Computed values

Crystal & Case & Functional & Remark & Result \\
\hline
gaseous Zr(MeCp)Me & name: methyl(methylcyclopentadienyl)zirconium & ωB97M-V//ωB97X-D3(BJ) & not checked against measurements; a ground state's spin is unsure & EA_ad 0.34 eV; vertical electron detachment energy of the anion 0.38 eV \\
gaseous Ta(NEt2)3 & name: tris(diethylamido)tantalum & B2GP-PLYP-D3(BJ)//ωB97X-D3(BJ) & not checked against measurements; spin-contaminated; an electronic state is unsure; more diffuse functions might bind the anion more; the ion is at best metastable & EA_ad -0.54 eV; vertical electron detachment energy of the anion -0.23 eV \\
gaseous SiCl2(NH2)2 & name: diaminodichlorosilane & PBE0-D3(BJ)//ωB97X-D3(BJ) & not checked against measurements; the ion is at best metastable & EA_ad -0.06 eV; vertical electron detachment energy of the anion 2.15 eV \\
gaseous HfF4(PMe3) & name: tetrafluoro(trimethylphosphine)hafnium & ωB97M-V//ωB97X-D3(BJ) & not checked against measurements; the ion is at best metastable; a dipole-bound anion wouldn't show in this basis & EA_ad -0.21 eV \\
gaseous SnH3(NHMe) & name: trihydrido(methylamido)tin & r²SCAN-D4//ωB97X-D3(BJ) & not checked against measurements; the ion is at best metastable & EA_ad -0.07 eV; vertical electron detachment energy of the anion 1.10 eV \\
gaseous GaMe2(NiPr2) & name: (diisopropylamido)dimethylgallium & B2GP-PLYP-D3(BJ)//ωB97X-D3(BJ) & not checked against measurements; the ion is at best metastable & EA_ad -0.27 eV; vertical electron detachment energy of the anion 0.53 eV \\
gaseous B(CH2Ph)Cl2 & name: (benzyl)dichloroborane & ωB97M-V//ωB97X-D3(BJ) & not checked against measurements & EA_ad 0.22 eV; vertical electron detachment energy of the anion 1.17 eV \\
gaseous BMe2Br & name: bromodimethylborane & B2GP-PLYP-D3(BJ)//ωB97X-D3(BJ) & not checked against measurements; the ion is at best metastable & EA_ad -0.27 eV; vertical electron detachment energy of the anion 0.63 eV \\
gaseous Ru(allyl)(CO) & name: (allyl)(carbonyl)ruthenium & PBE0-D3(BJ)//ωB97X-D3(BJ) & not checked against measurements; a ground state's spin is unsure & EA_ad 0.94 eV; vertical electron detachment energy of the anion 1.11 eV \\
gaseous CH3CH2CH2CH2CH2CH2 & - & ωB97M-V//ωB97X-D3(BJ) & not checked against measurements & EA_ad 0.03 eV \\
gaseous Si(OMe)3(OAc) & name: (acetato)trimethoxysilane & r²SCAN-D4//ωB97X-D3(BJ) & not checked against measurements; the ion is at best metastable & EA_ad -0.26 eV; vertical electron detachment energy of the anion 1.85 eV \\
gaseous FeCp(SiH3)(CO)2 & name: dicarbonyl(cyclopentadienyl)(silyl)iron & B2GP-PLYP-D3(BJ)//ωB97X-D3(BJ) & not checked against measurements; spin-contaminated & EA_ad -0.07 eV; vertical electron detachment energy of the anion 0.85 eV \\
gaseous Ta(OMe)3 & name: trimethoxotantalum & r²SCAN-D4//ωB97X-D3(BJ) & not checked against measurements; the ion is at best metastable & EA_ad -0.26 eV; vertical electron detachment energy of the anion 0.36 eV \\
gaseous Co(NO) & name: nitrosylcobalt & r²SCAN-D4//ωB97X-D3(BJ) & not checked against measurements; a ground state's spin is unsure; lacks the spin-orbit correction & EA_ad 1.31 eV \\
gaseous N2O & name: nitrous oxide & r²SCAN-D4//ωB97X-D3(BJ) & this method's mean absolute error is over its lab check's limit; the ion is at best metastable & EA_ad -0.10 eV \\
gaseous CoEt(CO)2 & name: dicarbonyl(ethyl)cobalt & ωB97M-V//ωB97X-D3(BJ) & not checked against measurements; spin-contaminated & adiabatic electron affinity (anion optimises to a rearranged structure) 0.92 eV \\
gaseous SbH2(NMe2) & name: (dimethylamido)dihydridoantimony & CCSD(T)//ωB97X-D3(BJ) & not checked against measurements; the ion is at best metastable & EA_ad -0.19 eV; vertical electron detachment energy of the anion 0.89 eV \\
gaseous Rh(CO)(NO) & name: carbonyl(nitrosyl)rhodium & ωB97M-V//ωB97X-D3(BJ) & not checked against measurements; the double hybrid and the other functionals disagree; spin-contaminated & EA_ad 1.16 eV \\
gaseous TaF3(OtBu) & name: (tert-butoxo)trifluorotantalum & ωB97M-V//ωB97X-D3(BJ) & not checked against measurements & EA_ad 1.48 eV \\
gaseous Cu(acac)(OH2) & name: (acetylacetonato)(aqua)copper & ωB97M-V//ωB97X-D3(BJ) & not checked against measurements & electron affinity (adiabatic, anion in loosely held pieces) 0.10 eV; vertical detachment energy of the anion (weakly bound fragments) 1.13 eV \\
gaseous As4 & name: tetraarsenic & r²SCAN-D4//ωB97X-D3(BJ) & not checked against measurements & EA_ad 0.44 eV; vertical electron detachment energy of the anion 1.37 eV \\
gaseous ReO(NH2) & name: amidooxorhenium & PBE0-D3(BJ)//ωB97X-D3(BJ) & not checked against measurements; a ground state's spin is unsure & EA_ad 1.33 eV; vertical electron detachment energy of the anion 1.61 eV \\
gaseous B2H6 & name: diborane & ωB97M-V//ωB97X-D3(BJ) & not checked against measurements; the ion is at best metastable & adiabatic electron affinity (anion optimises to a rearranged structure) -0.23 eV; vertical detachment energy of the rearranged anion 2.74 eV \\
gaseous Li(allyl) & name: (allyl)lithium & B2GP-PLYP-D3(BJ)//ωB97X-D3(BJ) & not checked against measurements; more diffuse functions might bind the anion more & EA_ad 0.18 eV; vertical electron detachment energy of the anion 0.18 eV \\